Calculated properties

Q: What does r²SCAN give for an O atom (bonded to 1 In and 2 Ga; 3.19 Å from the defect) at interstitial H (charge -1; as H on metal; nearest metals In at 1.8 Å, In at 2.0 Å, Ga at 3.0 Å, Ga at 3.0 Å and In at 3.1 Å) in amorphous-phase InGaZnO₄ (remark: such values missed their lab check; a learned potential made the glass; usually not the lowest form at this charge; includes a lasting rearrangement of the glass)?
A: The ¹⁷O quadrupolar coupling constant C_Q is 5.30 MHz and the quadrupolar asymmetry is 0.29.